When an O atom (bonded to 3 In and 1 Zn; 2.72 Å from the defect) at an O vacancy holding two H (charge +2; as one H on metal and a hydroxyl; the missing O was bonded to 3 In and 1 Zn; nearest metals In at 2.0 Å, In at 2.3 Å, In at 2.4 Å, Zn at 2.4 Å and Zn at 3.0 Å) in am-InGaZnO₄ is calculated with LAK on r2SCAN geometries (remark: such values missed their lab check; a learned potential made the glass), the quadrupole coupling C_Q of ¹⁷O is 1.43 MHz.
When bis(ethylcyclopentadienyl)ruthenium adsorbed on a full inhibitor layer of 1,2,4-triazole (bound by triazole + OH* → C2H2N3* + H2O; 3.4 per nm²), less one molecule per cell, on amorphous SiO₂ with 4.1×10¹⁴ OH/cm² (1.45 nm² surface unit cell) is calculated with transition-state theory on HSE06-D3(BJ)//r2SCAN+rVV10 (remark: not checked against measurements; one patch of a glass that a learned potential made; the slab has a lower form; with estimated vibrations), the Arrhenius activation energy of molecular desorption (250 °C) is 0.88 eV, the log10 of the rate constant of molecular desorption in s⁻¹ (150 °C) is 7.8, the log10 of the rate constant of molecular desorption in s⁻¹ (250 °C) is 9.8 and the log10 of the rate constant of molecular desorption in s⁻¹ (350 °C) is 11.1.
We ran r2SCAN+rVV10//rev-vdW-DF2 on dissociation of adsorbed cyclo[C(C(CH₂)₂)CH(O)CHC(CH)CHCH] into cyclo[C(C(CH₂)₂)CH(O)CHC(C)CHCH]* and H* on Ru(0001) (remark: the same calculation in rev-vdW-DF2 missed its lab check) and found that its activation barrier from the adsorbed reactant is 0.33 eV.
When CH₃C(O)O* on Ir(111) is calculated with rev-vdW-DF2, the shortest bond from adsorbate O to surface Ir is 2.09 Å, the longest C-H bond length within the adsorbate is 1.10 Å, the C-C bond length within the adsorbate is 1.50 Å and the C-O bond length within the adsorbate is 1.27 Å.